compound; case; theory; remark; result
initially clean buckled-dimer Si(100)-p(2×2) with 10.2 Cl atoms added per nm²; one impact of a neutral 35 eV Ar atom, perpendicular incidence, impact site 0.1 Å from the centre of the largest hollow among the top atoms, path missing Cl (1.1 Å below the top) by 0.29 Å and Si (3.0 Å below the top) by 0.60 Å, slab temperature 0 K, depth origin at the host's highest atom, increasing downward; r2SCAN molecular dynamics; one trajectory, not a mean; "depth of the projectile (at 1 fs) -2.55 Å; depth of the projectile (at 6 fs) -1.90 Å; depth of the projectile (at 11 fs) -1.25 Å; depth of the projectile (at 16.3 fs) -0.61 Å; depth of the projectile (at 21.5 fs) -0.12 Å; depth of the projectile (at 24.8 fs) 0.05 Å"
structurally rearranged model of a-Si3N4 with F and NH species; one impact of a neutral 5 eV O atom, straight down the normal, aimed 1.77 Å off the H atom sitting 0.7 Å above the top and 1.30 Å off the N atom at the top, slab at 0 K, depth measured downward from the host's highest atom, negative above; r2SCAN molecular dynamics; "one trajectory, not a mean; a learned potential made the glass"; "depth of the projectile (at 1.2 fs) -2.86 Å; depth of the projectile (at 9.2 fs) -2.23 Å; depth of the projectile (at 17.2 fs) -1.60 Å; depth of the projectile (at 25.3 fs) -0.99 Å; depth of the projectile (at 33.5 fs) -0.36 Å; depth of the projectile (at 41.9 fs) 0.14 Å"